Task: estimate the r2SCAN with HSE06 band edges result for a nickel-for-zirconium substitution (Ni(Zr)) in tetragonal ZrO2 (in the growth that favours it most, with chemical potentials relative to the elements of -1.31 eV for Ni and -8.96 eV for Zr) (remark: not checked against measurements).
Answer: E_form at the VBM (q = +1) 1.39 eV

Task: estimate the HSE06 result for an yttrium-for-gallium substitution (Y(Ga)) in CuAu-I ordered In0.5Ga0.5As (an ordered alloy, in its lowest form at each charge) (remark: not checked against measurements).
Answer: change in defect formation energy at -1.5% volumetric strain under hydrostatic deformation, charge state 0 129 meV, change in defect formation energy at +1.5% volumetric strain under hydrostatic deformation, charge state 0 -124 meV, change in defect formation energy at -2% biaxial strain in the (001) plane for charge state 0 228 meV, change in defect formation energy at +2% biaxial strain in the (001) plane for charge state 0 -239 meV, change in formation energy at -1% strain under uniaxial stress along [100] of the tetragonal cell, charge state 0 55 meV and change in formation energy at +1% strain under uniaxial stress along [100] of the tetragonal cell, charge state 0 -60 meV

Q: What does DD-r2SCAN give for the iron interstitial (Fe(i)) in α-Al2O3 (R-3c) (net spin 1 μB at charge +3 and 0 μB at charge +2) (remark: a lower electronic state was found; the spin is unsure; such values missed their lab check)?
A: The vertical photoluminescence energy for electron capture at charge +3 is 5.99 eV, the vertical optical transition energy for electron ionization at q = +2 is 8.44 eV, the E_em for hole capture at q = +2 (vertical, if radiative) is 1.71 eV and the vertical optical ionization energy, hole to the valence band, initial charge state +3 is 4.16 eV.

Q: What does r2SCAN give for B bound to the Al vacancy in Pt-Al compound PtAl2 (Fm-3m) (B next to 3 Pt and 3 Al, including the vacancy's formation, B taken from B2H6 with release of H2, removed Al referred to the pure element) (remark: not checked against measurements)?
A: The heat of solution without zero-point correction is 2.95 eV and the heat of solution with zero-point correction is 2.57 eV.

Q: What does r2SCAN+rVV10 give for a loss peak (mostly the bend of NH bonded to two Si) in the infrared difference spectrum (after less before, reacting groups only, field normal to the surface, 20 cm-1 line width) of the step N-H* + N-HfCl3* → (N)2HfCl2* + HCl (earlier: HfCl4 binds at N-H and loses Cl as HCl) on β-Si3N4(0001) covered with NH2 (6.0 nm⁻²) and NH (6.0 nm⁻²) (1.5 nm² cell) (remark: such values missed their lab check in r2SCAN+rVV10; the product may have lower forms)?
A: The wave number (harmonic) is 1171 cm⁻¹.

Task: estimate the RPBE//rev-vdW-DF2 result for *CH3NH2 → *CH2NH2 + *H over Pt(111) (remark: not checked against measurements).
Answer: reaction energy with each species adsorbed separately 0.17 eV

Task: estimate the PBEsol result for the band of the bend of CH bonded to two C and Ir (the 2nd highest in wavenumber of 8 such; 2 modes per cell) at the reacting site after the step O-H* + Ir(EtCp)(cod) → O-Ir(cod)* + EtCpH (cod = 1,5-cyclooctadiene) on hydroxylated α-cristobalite SiO2(101) (single silanols, 4.9 OH/nm²) (1.6 nm² cell) (remark: not checked against measurements; another conformer than in r2SCAN+rVV10; the product may have lower forms).
Answer: out-of-plane IR intensity per cell 0.0 km/mol

Task: estimate the rev-vdW-DF2 result for CH3OH adsorbed on Ir(111) precovered with 9.7 O per nm² (1.03 nm² cell) (remark: the layer rearranges into a higher form than its reference, and a lower one may exist; the search may have missed a lower arrangement of the layer).
Answer: net QTAIM charge on the adsorbate 0.15 e, ΔΦ_ads -0.96 eV and harmonic ν_max of the adsorbate 3484 cm⁻¹

Task: estimate the r2SCAN molecular dynamics result for one impact of a neutral 25 eV Ar atom on hydroxylated monoclinic HfO2(-111), with 2.3 terminal OH and 2.3 bridging OH per nm², after adding 3.1 HF per nm² (incident along the normal, on a line that passes 0.31 Å from Hf 2.1 Å below the top and 1.68 Å from O 1.6 Å below the top, slab at 0 K) (remark: one trajectory, not a mean).
Answer: final kinetic energy of the remaining atoms after 325 fs 4.96 eV, change in potential energy ΔU at the end of the trajectory, t = 325 fs 5.47 eV and heat carried away to the surrounding material via damping during the entire 325 fs simulation 3.10 eV

Task: estimate the r2SCAN result for an O atom (bonded to 3 Ga; 2.91 Å from the defect) at an O vacancy (charge +2; the missing O was bonded to 3 Ga; nearest metals Ga at 1.8 Å, Ga at 2.1 Å, Ga at 2.4 Å, Ga at 2.8 Å and Ga at 3.3 Å) in Ga2O3 in the amorphous state (remark: such values missed their lab check; a learned potential made the glass; the structure isn't a minimum in HSE06; includes a lasting rearrangement of the glass).
Answer: C_Q(¹⁷O) 5.35 MHz and asymmetry parameter η of the electric field gradient tensor 0.30

Q: What does r2SCAN give for a Zn atom (neighbours O at 1.96, 2.00, 2.03 and 2.04 Å; nearest metal Zn at 2.60 Å; 2.56 Å from the defect) at interstitial H (charge +1; as a hydroxyl; nearest metals Zn at 2.5 Å, Zn at 2.6 Å, Zn at 2.6 Å, Zn at 2.7 Å and Zn at 2.9 Å) in amorphous In-Zn oxide (In:Zn = 1:2) (remark: such values missed their lab check; a learned potential made the glass)?
A: The ⁶⁷Zn C_Q is 24.2 MHz and the asymmetry parameter η of the electric field gradient tensor is 0.45.

Task: estimate the r2SCAN with semicore states result for an O atom (bonded to 3 In at 2.05 to 2.16 Å) in amorphous mixed oxide of indium, gallium and zinc in the atomic proportions 5:1:3 (defect-free, quenched sample 6) (remark: such values missed their lab check; a learned potential made the glass).
Answer: C_Q(¹⁷O) 5.61 MHz

Q: What does r2SCAN give for an O atom (bonded to 3 Ga; 2.86 Å from the defect) at an O vacancy (charge +2; the missing O was bonded to 3 Ga; nearest metals Ga at 1.9 Å, Ga at 2.1 Å, Ga at 2.4 Å, Ga at 3.1 Å and In at 3.3 Å) in amorphous In-Ga mixed oxide with a molar In-to-Ga ratio of 1:2 (remark: not checked against measurements; a learned potential made the glass; without the cell's charged background, about 0.2 eV higher per unit of positive charge; with the core hole its sign may differ)?
A: The initial-state ΔBE(O 1s) vs. the O mean in the defect-free film is 0.52 eV and the O 1s binding energy shift without final-state effects, relative to the same atom in the absence of the defect is 0.20 eV.

Q: What does HSE06-D3(BJ)//r2SCAN+rVV10 with a CCSD(T) cluster correction give for the reaction H(g) + NH2* → NH* + H2(g) (abstraction by a radical) at a surface C atom on otherwise H-terminated diamond (110) surface (a neighbouring C bears H, 1.07 nm² cell) (remark: not checked against measurements)?
A: The adsorption energy before reaction, E(adsorbed) − E(separated) is 0.01 eV, the E_rxn (separated products vs. separated reactants) is -0.36 eV, the pre-desorption reaction energy, from separated reactants to adsorbed products is -0.42 eV and the desorption energy of the gaseous product is 0.06 eV.

Task: estimate the r2SCAN result for an In atom (bonded to 6 O; 3.98 Å from the defect) at an O vacancy (charge 0; the missing O was bonded to 1 In and 2 Ga; nearest metals In at 1.4 Å, Ga at 1.8 Å, Ga at 2.3 Å, In at 3.5 Å and In at 3.5 Å) in amorphous In-Ga-Zn oxide (In:Ga:Zn = 3:1:1) (remark: such values missed their lab check, which had only other elements; a learned potential made the glass; it may ionize in a larger cell).
Answer: ¹¹⁵In NQCC (C_Q) -168 MHz and asymmetry parameter η of the electric field gradient tensor 0.76

Task: estimate the RPBE//rev-vdW-DF2 result for the surface reaction CHCC_ads → CHC_ads + C_ads at the Hf/N-terminated (100) surface of HfN (remark: not checked against measurements).
Answer: reaction energy with each species adsorbed separately 1.17 eV

Q: What does HSE06 give for a nitrogen–yttrium defect pair (N(O)–Y(La)) in hexagonal La2O3 (P-3m1) (charge 0, spin 1/2, on the O site with 6 La at a mean 2.73 Å, about Cs symmetry, nucleus: Y with 6 O at 2.24 to 2.73 Å and 1 N at 2.69 Å, part of the defect, 2.69 Å from the atom with the most spin) (remark: the isotropic part lacks core polarization)?
A: The ⁸⁹Y HFC principal value (smallest in magnitude) is 2.86 MHz, the yttrium-89 principal hyperfine coupling of intermediate magnitude is 4.22 MHz and the largest-magnitude principal value of the ⁸⁹Y hyperfine tensor is 4.66 MHz.

Q: What does PBEsol on rescaled r2SCAN geometries give for a free-standing 0.52 nm thick (0001) film of Pt2Al3 (P-3m1) (5 atomic layers, both faces Al-terminated and cut 0.97 Å above the next Pt layer, 300 K, current along [1-100]) (remark: not checked against measurements)?
A: The G_ball/W (ΔE_F = -0.2 eV) is 4.20 G₀/nm, the G_ball/W (ΔE_F = -0.1 eV) is 5.00 G₀/nm, the G_ball/W (ΔE_F = +0.1 eV) is 3.39 G₀/nm and the G_ball/W (ΔE_F = +0.2 eV) is 2.67 G₀/nm.

Q: What does LDA give for polar orthorhombic (Pca21) Hf0.25Zr0.75O2 with Mg on 3.12% of the cation sites and compensating vacancies on 1.56% of the O sites (stress-free, one quasi-random Zr24Hf7MgO63 cell, single domain, axis 1 the long one and 3 along the polarization as counted from fluorite) (remark: not checked against measurements)?
A: The piezoelectric stress coefficient e33 is -1.54 C m⁻², the piezoelectric stress coefficient e31 is -0.99 C m⁻², the piezoelectric stress coefficient e32 is -1.57 C m⁻², the piezoelectric stress coefficient e15 is -0.15 C m⁻² and the piezoelectric stress coefficient e24 is 0.76 C m⁻².

Q: What does B3LYP-D4/C-PCM give for the third transition state in the aqueous cleavage of the Si-O bond of Si(OH)2-O in the ring Si(OH)2O(SiH2O)3 (a cluster model of SiO2) by HF2⁻ with NH4⁺ (3 further explicit waters, etchant at 1 mol/L, its parts already together, associative path; at this point: Si-O breaks)?
A: The d(Si–O) for the bond to the leaving group is 2.177 Å and the imaginary frequency (absolute value) is 96 cm⁻¹.

Q: What does PBEsol give for the Au_5 cluster on a 1T-SnS2 monolayer (lowest form found, unreacted with the surface) (remark: the same calculation in r2SCAN+rVV10 missed its lab check)?
A: The formation energy per atom relative to the bulk metal is 1.14 eV, the E_b/n relative to isolated gas-phase atoms (positive = bound) is 2.60 eV and the E_3 + E_2 − E_N (adsorbed clusters, N the total number of atoms) is 1.24 eV.

Q: What does RPBE on r2SCAN geometries give for vacancy-mediated lithium diffusion in zirconium silicide (ZrSi2) (Cmcm) (on Si's site, paired with a vacancy of Si, axes c < a < b, rich limits set by the pure elements or spontaneous vacancies, ignoring other compounds) (remark: the same calculation in r2SCAN missed its lab check; diffusion in real samples may be far faster)?
A: The diffusion activation energy at the equilibrium vacancy concentration under Zr-rich conditions is 1.27 eV and the diffusion activation energy at the equilibrium vacancy concentration under Si-rich conditions is 2.10 eV.

Q: What does rev-vdW-DF2 give for Al(C2H5)Cl2 adsorbed on Al/Ru-terminated RuAl(110)?
A: The minimum adsorbate–surface Al–Ru distance is 2.66 Å, the shortest bond from adsorbate Al to surface Al is 2.71 Å, the minimum adsorbate–surface Cl–Ru distance is 2.57 Å, the d(Al–C) in the adsorbate is 1.99 Å, the r(C–C) within the adsorbate is 1.52 Å and the max. Al-Cl bond length (adsorbate) is 2.24 Å.

Task: estimate the r2SCAN+rVV10 result for an adatom of Al on free-standing monolayer SnSe (puckered) (remark: one charge is never the lowest in HSE06 (negative U); such values missed their lab check).
Answer: trap level E_t − E_v (0/+) 1.04 eV, trap depth E_c − E_t (0/+) 0.35 eV, (+1/0) charge transition level relative to the vacuum level -3.61 eV, trap level E_t − E_v (-/0) 1.16 eV, trap depth E_c − E_t (-/0) 0.23 eV and (0/-1) charge transition level relative to the vacuum level -3.49 eV